First-principles data

amorphous InGaZnO4 (cooled at 3 K/ps), Zn atom (bonded to 4 O at 1.94 to 2.08 Å), defect-free, quenched sample 7 by LAK on r2SCAN geometries (remark: such values missed their lab check; a learned potential made the glass) → C_Q (e²qQ/h) of ⁶⁷Zn 23.4 MHz